formula & space group & system & method & result \\
\hline
MgZnSe2 & Pmc21 & 1 + 1 superlattice & DFT (PBEsol) & mean distance from Mg to its 4 nearest neighbours 2.562 Å \\
monoclinic SrMgZnN$_{2}$ & No. 10 & superlattice period 1 + 1 & DFT (PBE) & mean distance from Mg to its 4 nearest neighbours 2.173 Å; mean distance from Zn to its 4 nearest neighbours 2.191 Å \\
orthorhombic Mg$_{3}$Zn$_{3}$S$_{2}$Se$_{4}$ & No. 31 & superlattice period 2 + 2 & r2SCAN meta-GGA & mean distance from Mg to its 4 nearest neighbours 2.518 Å \\